First-principles data

[hybrid DFT (HSE06)] HfTi2Pt4Sb4 (Fmm2, orthorhombic): volume = 21.6 Å³/atom